Q: What does DFT-r2SCAN give for titanium nitride (Fm-3m) (in tension along [221], other stresses relaxed) (remark: past the first instability in r2SCAN)?
A: The stiffness of the softest long-wavelength acoustic mode at a tensile strain of 15% is 48.2 GPa and the stiffness of the softest long-wavelength acoustic mode at a tensile strain of 22.5% is -3.0 GPa.

Task: estimate the DFT-r2SCAN result for nickel monoaluminide (Pm-3m) (in shear on (123) along [-1-11], other stresses relaxed).
Answer: lowest Christoffel eigenvalue ρv² over all propagation directions at 35% shear strain 16.1 GPa

Q: What does DFT-r2SCAN give for titanium disilicide (Fddd) (C54 structure, axes b < a < c, in biaxial tension in (100), equal strains in the plane, free along its normal)?
A: The minimum acoustic tensor eigenvalue ρv² under 8% biaxial strain is 33.6 GPa.

Task: estimate the DFT-r2SCAN result for aluminum nitride (P6_3mc) (wurtzite structure, in tension along [2-1-13], other stresses relaxed).
Answer: stiffness of the softest long-wavelength acoustic mode at a tensile strain of 22.5% 15.3 GPa

Task: estimate the DFT-r2SCAN result for cadmium telluride (F-43m) (in shear on (111) along [1-10], other stresses relaxed).
Answer: lowest Christoffel eigenvalue ρv² over all propagation directions at 35% shear strain 0.8 GPa

Q: What does DFT-r2SCAN give for MoSi2 (I4/mmm) (C11b structure, in tension along [111], other stresses relaxed)?
A: The stiffness of the softest long-wavelength acoustic mode at a tensile strain of 10% is 102.0 GPa.

Task: estimate the DFT-r2SCAN result for alumina (R-3c) (corundum-type structure, in tension along [0001], other stresses relaxed) (remark: past the first instability in r2SCAN).
Answer: stiffness of the softest long-wavelength acoustic mode at a tensile strain of 15% -17.9 GPa and stiffness of the softest long-wavelength acoustic mode at a tensile strain of 17.5% -93.7 GPa

Task: estimate the DFT-r2SCAN result for Cu (Fm-3m) (under a constant hydrostatic tension of 2 GPa, in shear on (111) along [11-2], other stresses relaxed, stress and strain counted from the hydrostatic state).
Answer: lowest Christoffel eigenvalue ρv² over all propagation directions at 10.5% shear strain 12.2 GPa

Task: estimate the DFT-r2SCAN result for cobalt disilicide (Fm-3m) (fluorite-type structure, in uniaxial strain normal to (100), lateral lattice held) (remark: run without spin, though a magnetic state lies lower at the highest stress; past the first instability in r2SCAN).
Answer: stiffness of the softest long-wavelength acoustic mode at a tensile strain of 27% 34.0 GPa, stiffness of the softest long-wavelength acoustic mode at a tensile strain of 30% 39.4 GPa, stiffness of the softest long-wavelength acoustic mode at a tensile strain of 33% 36.9 GPa and stiffness of the softest long-wavelength acoustic mode at a tensile strain of 39% 21.2 GPa

Task: estimate the DFT-r2SCAN result for ZrB2 (P6/mmm) (AlB2-type structure, in shear on (11-20) along [0001], other stresses relaxed).
Answer: lowest Christoffel eigenvalue ρv² over all propagation directions at 14% shear strain 128.8 GPa and lowest Christoffel eigenvalue ρv² over all propagation directions at 21% shear strain 88.6 GPa

Task: estimate the DFT-r2SCAN result for silicon carbide (F-43m) (in tension along [111], other stresses relaxed).
Answer: stiffness of the softest long-wavelength acoustic mode at a tensile strain of 12.5% 102.0 GPa

Task: estimate the DFT-r2SCAN result for tungsten (Im-3m) (in tension along [110], other stresses relaxed) (remark: past the first instability in r2SCAN).
Answer: stiffness of the softest long-wavelength acoustic mode at a tensile strain of 22.5% -18.7 GPa